Simulation summary

Task: estimate the rev-vdW-DF2 result for an ordered monolayer of the thiol C6H6S (R-SH → RS* + H*, R = phenyl, H* on a surface anion) on bare tetragonal SrTiO3(001), SrO-ended (surface density 2.2 molecules per nm², 2 in each cell) (remark: this kind of calculation missed its lab check).
Answer: monolayer thickness (from the uncoated surface's top atom to the molecules', not counting H) 3.3 Å

Q: What does scalar-relativistic PBE0 give for a single gas-phase pair of neutral Os and Tl atoms (lowest electronic state found, head-on collision, vs. center-of-mass energy) (remark: not checked against measurements; lacks spin-orbit coupling, which matters here)?
A: The distance of closest approach (at 1 eV) is 2.098 Å, the distance of closest approach (at 3 eV) is 1.998 Å, the distance of closest approach (at 10 eV) is 1.810 Å, the distance of closest approach (at 30 eV) is 1.573 Å and the distance of closest approach (at 100 eV) is 1.288 Å.

Q: What does transition-state theory with Eckart tunneling on ωB97M-V//ωB97X-D3(BJ) give for the homogeneous gas-phase silylation step RhCl3 + SiHCl3 → Rh(SiCl3)Cl2 + HCl (remark: not checked against measurements; a ground state's spin is unsure; overstated, as the saddle lies below the reactants)?
A: The log10 of the rate constant in cm³ molecule⁻¹ s⁻¹ (100 °C, high-pressure limit) is -9.6, the log10 of the rate constant in cm³ molecule⁻¹ s⁻¹ (200 °C, high-pressure limit) is -9.7, the log10 of the rate constant in cm³ molecule⁻¹ s⁻¹ (300 °C, high-pressure limit) is -10.1 and the log10 of the rate constant in cm³ molecule⁻¹ s⁻¹ (400 °C, high-pressure limit) is -10.6.

Q: What does harmonic transition-state theory on optB88-vdW//rev-vdW-DF2 give for the reaction Ir(EtCp)(chd)* + O* → Ir(chd)* + cyclo[C(CH2CH3)(O)CHCHCHCH]* on Ir(211) (chd: 1,3-cyclohexadiene) (remark: the same calculation in rev-vdW-DF2 missed its lab check on barriers; an adsorbate's ring lies on the surface, and has nearly left its metal; a much lower path may exist; only an estimate, as no saddle converged)?
A: The log10 of the forward rate constant in s⁻¹ (200 °C, per site at unit coverages) is -27.4, the log10 of the forward rate constant in s⁻¹ (300 °C, per site at unit coverages) is -20.4 and the log10 of the forward rate constant in s⁻¹ (400 °C, per site at unit coverages) is -15.4.

Q: What does HSE06 on r2SCAN geometries give for an O atom (bonded to 1 In, 1 Ga and 1 Zn; 2.81 Å from the defect) at an O vacancy holding one H (charge +1; as H on metal; the missing O was bonded to 2 Ga and 1 Zn; nearest metals Ga at 1.6 Å, Zn at 2.6 Å, Ga at 2.7 Å, Ga at 2.9 Å and Ga at 3.1 Å) in amorphous mixed oxide of indium, gallium and zinc in the atomic proportions 1:2:1 (remark: such values missed their lab check; a learned potential made the glass)?
A: The quadrupole coupling C_Q of ¹⁷O is 5.17 MHz.

Task: estimate the HSE06 on r2SCAN geometries result for an O atom (bonded to 2 In and 2 Zn; 3.26 Å from the defect) at an O vacancy holding one H (charge -1; as H on metal; the missing O was bonded to 2 In and 2 Zn; nearest metals In at 1.9 Å, Zn at 2.1 Å, Zn at 2.1 Å, In at 2.2 Å and Zn at 3.5 Å) in amorphous In-Zn oxide (In:Zn = 1:2) (remark: such values missed their lab check; a learned potential made the glass; it may ionize in a larger cell; metals trap two of the electrons, and in HSE06 such forms are almost never as stable as charge +1).
Answer: quadrupole coupling C_Q of ¹⁷O 2.26 MHz

Task: estimate the LAK + Landauer transport result for C solute at the Σ9 (114)[1$\bar{1}$0] STGB in fcc Rh (interstitial dopant, areal concentration 3.26×10¹⁸ m⁻²) (remark: the same calculation in r2SCAN missed its lab check on pure metals' clean boundaries; may not be converged).
Answer: specific resistance added to the clean boundary's 0.129 fΩ m², specific resistance 0.528 fΩ m², mean electron reflection probability 55.8 % and Landauer conductance per area 1.057 ×10¹⁵ S/m²

Q: What does PBEsol on HSE06 geometries give for C$_{\mathrm{O}}$ in rutile SnO$_{2}$ [P4$_{2}$/mnm, no. 136] (charge +3, spin 1/2, about C1 symmetry, nucleus: Sn with 6 O at 1.98 to 2.29 Å, 3.16 Å from the atom with the most spin) (remark: this charge is never the stable one; a lower, rearranged state exists)?
A: The net spin on the atom (in its Voronoi cell) is 0.004 electrons.

Q: What does harmonic transition-state theory on rev-vdW-DF2 give for the reaction Ti(N(CH3)2)3(Cp)* → Ti(CH3NCH2)(N(CH3)2)2(Cp)* + H* on Si-terminated C54-TiSi2(111) precovered with 8.8 Cl per nm² (1.82 nm² cell) (remark: this method missed its lab check on clean surfaces' barriers; the surface itself rearranges; the layer rearranges into a lower form than its reference; an adsorbed state may be short-lived; counts from the reactant's rearranged layer; may include a further rebuilding of the surface; only an estimate, as no saddle converged; may be too fast, as any rise to the separated fragments isn't counted)?
A: The log10 of the forward rate constant in s⁻¹ (200 °C) is 8.9, the log10 of the forward rate constant in s⁻¹ (300 °C) is 9.4 and the log10 of the forward rate constant in s⁻¹ (400 °C) is 9.8.

Task: estimate the PBEsol on HSE06 geometries result for Ti$_{\mathrm{i}}$ in zincblende GaAs [F$\bar{4}$3m, no. 216] (charge +1, spin 3/2, about Td symmetry, nucleus: As with 4 Ga at 2.46 to 2.53 Å and 1 Ti at 2.85 Å, 2.85 Å from the atom with the most spin, mean of 6 alike).
Answer: quadrupole coupling eQVzz/h of ⁷⁵As -13.4 MHz and net spin on the atom (in its Voronoi cell) 0.088 electrons

Q: What does optB88-vdW on rev-vdW-DF2 geometries give for an ordered monolayer of the phosphonic acid C4H11O3P (R-PO(OH)2 → RPO3H* + ½ H2, R = butyl) on uncoated ZrN(100) substrate (surface density 4.77 molecules per nm², 1 in each cell) (remark: not checked against measurements)?
A: The reaction energy per molecule (from the uncoated surface and the gas, negative if favourable) is -4.50 eV.

Task: estimate the binary-encounter-Bethe (BEB) theory on G0W0 levels//ωB97X-D3(BJ) result for gaseous RuH2Cl (name: chlorodihydridoruthenium) (remark: not checked against measurements; a species has a lower, rearranged form).
Answer: total electron-impact ionization cross section at 70 eV 11.2 Å², total electron-impact ionization cross section at 100 eV 10.8 Å², total electron-impact ionization cross section at 200 eV 8.48 Å², total electron-impact ionization cross section at 500 eV 4.97 Å² and total electron-impact ionization cross section at 1000 eV 3.00 Å²

Task: estimate the LAK on r2SCAN geometries result for an O atom (bonded to 3 In at 2.11 to 2.15 Å) in amorphous In-Zn oxide (In:Zn = 5:1) (defect-free, quenched sample 3) (remark: such values missed their lab check; a learned potential made the glass).
Answer: quadrupole coupling C_Q of ¹⁷O 4.56 MHz

Task: estimate the transition-state theory with Eckart tunneling on PBE0-D3(BJ)//ωB97X-D3(BJ) result for the reaction of RuH(O)F$_{3}$ with H$_{2}$ to form RuH$_{2}$(O)F$_{2}$ and HF in the gas phase (remark: the same calculation in ωB97M-V missed its lab check on rates; a species has a lower, rearranged form).
Answer: log10 of the rate constant in cm³ molecule⁻¹ s⁻¹ (100 °C, high-pressure limit) -25.7, log10 of the rate constant in cm³ molecule⁻¹ s⁻¹ (200 °C, high-pressure limit) -22.9, log10 of the rate constant in cm³ molecule⁻¹ s⁻¹ (300 °C, high-pressure limit) -21.0 and log10 of the rate constant in cm³ molecule⁻¹ s⁻¹ (400 °C, high-pressure limit) -19.6

Q: What does optB88-vdW on rev-vdW-DF2 geometries give for an ordered monolayer of the thiol C6H6S (R-SH → RS* + ½ H2, R = phenyl) on clean niobium (110) surface (surface density 5.21 molecules per nm², 2 in each cell) (remark: this kind of calculation missed its lab check; such changes were mostly too negative; noisy by about 0.05 eV)?
A: The change in work function on coating is -1.89 eV.

Task: estimate the DFT-PBEsol result for CoFe [Pm$\bar{3}$m, no. 221] ([111] tensile deformation with full transverse and shear relaxation).
Answer: stiffness of the softest long-wavelength acoustic wave (at 12.5% tensile strain) 27.1 GPa and stiffness of the softest long-wavelength acoustic wave (at 17.5% tensile strain) 15.6 GPa

Q: What does HSE06 on r2SCAN geometries give for a Ga atom (bonded to 4 O; 2.26 Å from the defect) at an O vacancy (charge +2; the missing O was bonded to 3 Ga; nearest metals Ga at 2.3 Å, Ga at 2.3 Å, Ga at 2.9 Å, Zn at 3.0 Å and Ga at 3.0 Å) in amorphous mixed oxide of indium, gallium and zinc in the atomic proportions 1:4:1 (remark: such values missed their lab check; a learned potential made the glass; includes a lasting rearrangement of the glass)?
A: The quadrupole coupling C_Q of ⁷¹Ga is 23.5 MHz.

Task: estimate the harmonic transition-state theory on RPBE//rev-vdW-DF2 result for the reaction HfCp2N* → HfCpN* + (Cp)* on Hf/N-terminated HfN(100) (remark: an adsorbate's ring lies on the surface, and has nearly left its metal).
Answer: log10 of the forward rate constant in s⁻¹ (200 °C) 10.2, log10 of the forward rate constant in s⁻¹ (300 °C) 10.7 and log10 of the forward rate constant in s⁻¹ (400 °C) 11.1

Task: estimate the harmonic transition-state theory on RPBE//rev-vdW-DF2 result for the reaction H2* → 2 H* on Al-terminated Al3Ta(110) precovered with 6.5 I per nm² (1.4 nm² cell) (remark: the layer has a lower arrangement that the search missed; the layer rearranges into a higher form than its reference, and a lower one may exist; the saddle is mainly another motion than the bond's breaking).
Answer: log10 of the forward rate constant in s⁻¹ (200 °C) 0.1, log10 of the forward rate constant in s⁻¹ (300 °C) 1.9, log10 of the forward rate constant in s⁻¹ (400 °C) 3.1 and log10 of the reaction probability per collision from the gas (300 °C, if the layer doesn't block it) -10.4

Task: estimate the PBEsol on rescaled r2SCAN geometries result for a free-standing 0.81 nm diameter [010] nanowire of Ni2Si [Pnma] (18 atoms per repeat, as Ni12Si6) (remark: not checked against measurements; partly reconstructed from the ideal cut).
Answer: excess energy over the bulk crystal (0 K) 0.802 eV/atom and excess energy per nominal surface area (0 K) 2.46 J/m²

Task: estimate the DFT-r2SCAN result for Re interstitial migration in TiN [Fm$\bar{3}$m, no. 225].
Answer: Bader charge of Re (at the transition state) 0.34 e, magnetic moment of Re (at the transition state) 0 μB, relaxation volume (at the transition state) 27.3 Å³, shortest Re-N distance (at the transition state) 1.97 Å and shortest Re-Ti distance (at the transition state) 2.19 Å

Task: estimate the r2SCAN+rVV10 result for an orthorhombic (Pca2_1) Hf$_{0.5}$Zr$_{0.5}$O$_{2}$(001) ferroelectric capacitor with W(110) electrodes at zero bias (8 cation planes thick, ordered alloy, bcc W strained to fit the film, abrupt single-domain model, polarization counted from cubic fluorite, with Nb in place of all the outermost cations and 1/2 O added for each outermost cation at its top interface, at the bottom electrode) (remark: this method missed its lab check; includes any change in the interface's bonding).
Answer: change in the electron barrier on polarization switching (pointing away from the electrode minus toward it) -0.51 eV and effective screening length -0.040 Å

Task: estimate the r2SCAN on HSE06 geometries result for interstitial Ti in diamond-cubic Ge [Fd-3m] (at the measured lattice, charge +1, spin 3/2, about Td symmetry, nucleus: Ti with 10 Ge at 2.57 to 2.88 Å, part of the defect and with the most spin) (remark: transition-metal guests' couplings missed their lab check; the orbital term is left out, and may be large; in a test radical the isotropic part was over 25% off the all-electron value).
Answer: axial ⁴⁷Ti hyperfine coupling b (A∥ = a + 2b) 0.00 MHz

Q: What does ωB97M(2) with measured sublimation enthalpies and rev-vdW-DF2's formation energy of the solid give for the reaction 5 Ti(CH3)2Cp2(g) + 12 SiHCl3(g) → Ti5Si3(s) + 9 SiCl4(g) + 10 CpH(g) + 5 C2H4(g) + 6 H2(g) (remark: the same calculation in ωB97M-V missed its lab check)?
A: The reaction enthalpy at 298 K is 7.72 eV.

Task: estimate the DFT-HSE06 result for the Al$_{\mathrm{Ga}}$–Zn$_{\mathrm{Ga}}$ center in beta-Ga$_{2}$O$_{3}$ [C2/m, no. 12] (charge 0, spin 1/2, on the Ga site with 4 O at a mean 1.84 Å and the Ga site with 6 O at a mean 2.00 Å, about C1 symmetry, nucleus: Ga with 4 O at 1.83 to 1.87 Å, 3.26 Å from the atom with the most spin) (remark: the isotropic part lacks core polarization).
Answer: isotropic ⁶⁹Ga hyperfine coupling a -23.5 MHz and axial ⁶⁹Ga hyperfine coupling b (A∥ = a + 2b) 0.55 MHz

Task: estimate the DFT (LDA) result for perovskite-phase SrZrO$_{3}$ with 1 yttrium and 1 tantalum co-substituted for zirconium in every 8 formula units (lowest-energy config. found, stress = 0, SG P$\bar{1}$, pseudocubic a ≤ b ≤ c) (remark: the same calculation in r2SCAN+rVV10 missed its lab check).
Answer: soft-mode frequency along a 116 cm-1, soft-mode frequency along b 95 cm-1, soft-mode frequency along c 154 cm-1, soft-mode share of the ionic permittivity along a 0.17, soft-mode share of the ionic permittivity along b 0.11 and soft-mode share of the ionic permittivity along c 0.14

Task: estimate the binary-encounter-Bethe (BEB) theory on G0W0 levels//ωB97X-D3(BJ) result for gaseous AlMeF2 (name: difluoro(methyl)aluminium) (remark: not checked against measurements).
Answer: electron energy at the peak of the ionization cross section 91 eV

Task: estimate the binary-encounter-Bethe (BEB) theory on G0W0 levels//ωB97X-D3(BJ) result for gaseous TaI (name: tantalum monoiodide) (remark: not checked against measurements; a ground state's spin is unsure).
Answer: peak total electron-impact ionization cross section 13.3 Å² and electron energy at the peak of the ionization cross section 50 eV

Q: What does RPBE-D3//r2SCAN+rVV10 give for BCl3 adsorbed on GaN(10-10), with one F on each top Ga and one H on each top N (coverage 1.01 per nm², intact) (remark: not checked against measurements; at best metastable, as a reacted form is lower in r2SCAN+rVV10)?
A: The adsorption energy (negative if bound) is -0.42 eV.

Task: estimate the r2SCAN+rVV10 result for Si in place of Hf paired with a vacancy of O at the 180° domain wall on (100) in polar orthorhombic (Pca21) HfO2 (with the tetragonal pattern reversed and the polar layers in register, charge 0, defect at (0, 0, 0) and (0.25, -0.25, 0.25) of the non-polar parent's cell, 3-fold O site, one defect per 51 Å² of wall).
Answer: shortest bond of Si (at its best place at the wall) 1.69 Å, Bader charge of Si (at its best place at the wall) 1.96 e, shortest bond of Si (in its preferred domain) 1.67 Å and Bader charge of Si (in its preferred domain) 3.30 e

Q: What does r2SCAN+rVV10//rev-vdW-DF2 give for CH$_{3}$CH(CH$_{3}$)OH* → CH$_{3}$C(CH$_{3}$)OH* + H* on Ru(0001) with 1.9 chd per nm² (1.59 nm² cell, chd: 1,3-cyclohexadiene) (remark: the same calculation in rev-vdW-DF2 missed its lab check on clean surfaces' barriers; any barrier to entering the layer is left out)?
A: The energy of the transition state relative to the gas-phase reactant is -0.01 eV.

Task: estimate the one-shot HSE06 on r2SCAN+rVV10 orbitals and geometries result for an isolated slab with 6 metal-atom layers built from bulk P21/c ZrO$_{2}$ in the ($\bar{1}$11) orientation (1 Zr of the outermost cation layer replaced by Ba, with 1 O vacancy, per 44 Å² cell, no adsorbates) (remark: not checked against measurements; the k-mesh can miss a band edge).
Answer: ionisation energy (face near the dopants) 5.85 eV, ionisation energy (far face) 7.60 eV, electron affinity (face near the dopants) 0.77 eV, electron affinity (far face) 2.52 eV and calculated band gap (counting any surface states) 5.08 eV